Calculations on matlockite-type SrFCl (+1.2% biaxial strain in the (001) plane) with PBEsol yield a computed E_gap of 5.8 eV.